Compound	Space group	System	Method	Result
NiZrSi2	P4/nmm, No. 129	-	WC	density of states within about 0.2 eV of the Fermi level 0.627 states/eV per atom
BiFeV	P63/mmc, No. 194	-	PBEsol+SOC	density of states within about 0.2 eV of the Fermi level 1.379 states/eV per atom; largest orbital moment on one atom, in size 0.046 μB
Cu5Pd	P-62m, No. 189	on the lattice of PdZn5	WC	density of states within about 0.2 eV of the Fermi level 0.384 states/eV per atom
InPdSc	Cmcm, No. 63	-	LDA	density of states within about 0.2 eV of the Fermi level 0.495 states/eV per atom